First-principles data

- AlRu₃Ta (space group Cmcm, No. 63): MS-PBEl ΔEf -0.44 eV/atom
- BiAsO4 (space group I41/a): GGA-PBEsol (remark: without LO-TO splitting) top zone-centre optical mode 779 cm⁻¹
- Pb₅SnTe₆ (space group C2/m, No. 12), ε_biax = +2.25% in the (100) plane: HSE volume per atom 35.0 Å³/atom
- Co₂IrLa (space group C2/m, No. 12): GGA-PBEsol (remark: doubtful: it relaxed to a cell whose proportions differ from the given one's by over 8%) ΔEf -0.19 eV/atom
- GaNi₂Y (space group P6₃/mmc, No. 194): r²SCAN lattice parameter along the a axis 4.106 Å, cell parameter along the c axis 8.935 Å, theoretical density 7.026 g/cm^3, average nearest-neighbor distance 2.509 Å
- InScZr (space group I4mm, No. 107): r²SCAN K0 83 GPa
- CaH₄Mg₃N₄ (space group P2, No. 3): PET-OMat-S (machine-learned potential) ΔEf -0.66 eV/atom
- GeS₃Se₇Zr₄ (space group P3m1, No. 156): r2SCAN+D3(BJ) volume per atom 24.1 Å³/atom
- Ge₃RuSiW (space group Amm2, No. 38): optB86b-vdW DOS near EF (about ±0.2 eV) 0.630 states/eV per atom
- Al₆GaSb₇ (space group R3m, No. 160): GW (G₀W₀@PBE) theoretical smallest valence-to-conduction band gap at the same k-point 1.361 eV
- pyrite-type silicon(IV) oxide, at 6 GPa: r2SCAN+D4 lowest ω_opt(Γ) (< 0 if imaginary) 351.4 cm⁻¹, average high-frequency dielectric constant 3.691, mean long-wavelength refractive index 1.921, linear birefringence (e-ray index minus o-ray index) 0.000 [experiment: SiO2 (amorphous, fused quartz) at ambient pressure: refractive index = 1.46 (visible); SiO2 (quartz, P3121) at ambient pressure: size of the birefringence = 0.009 (amethyst quartz); SiO2 (α-quartz, P3121) at ambient pressure: electronic permittivity = 2.4]
- LaTaAs (space group P4/nmm): r²SCAN ΔEf -0.84 eV/atom
- In4NPAs2 (space group R3m), +1% uniaxial strain along [1-100]: HSE volume per atom 24.4 Å³/atom
- BiGd₂O₂ (space group I4/mmm, No. 139): BEEF-vdW net magnetization 2.79 μB/atom
- LaPdGe2Si (space group I4mm): MACE-MPA-0 (machine-learned potential) shear modulus (VRH average) 38.13 GPa, polycrystalline Young's modulus (Hill) 100.4 GPa, second-order elastic constant C11 134.8 GPa, second-order elastic constant C12 63.41 GPa, second-order elastic constant C13 69.60 GPa, second-order elastic constant C33 145.0 GPa
- B3 zinc monoxide, under uniaxial strain of +4.5% in the [001] direction: PBEsol+D3 strain energy Es 3.592 meV atom⁻¹, uniaxial stress (tension positive) 2.443 GPa
- BaMnNiAs2 (space group F222): GGA-PBEsol net magnetization 0.57 μB/atom
- CdHg₂Se₆Zn₃ (space group Pmm2, No. 25): r²SCAN volume per atom 25.8 Å³/atom
- AuNTi₃ (space group Pm3̄m, No. 221), ε_biax = +1% in the (001) plane: HSE theoretical Eg 0.00 eV
- Al3B2P5 (space group Imm2): r2SCAN+rVV10 volume per atom 16.6 Å³/atom
- GeS₃SeSn (space group Pm, No. 6): HISS theoretical Eg 1.36 eV
- CaMgS₂ (space group Cmcm, No. 63): r²SCAN (remark: without LO-TO splitting) top zone-centre optical mode 386 cm⁻¹
- B₃N₄Sc (space group Pm, No. 6): r²SCAN mean interatomic distance between boron and its 4 nearest neighbouring atoms 1.700 Å
- Cu₂Ni (space group P6̄2m, No. 189): LDA DOS near EF (about ±0.2 eV) 0.635 states/eV per atom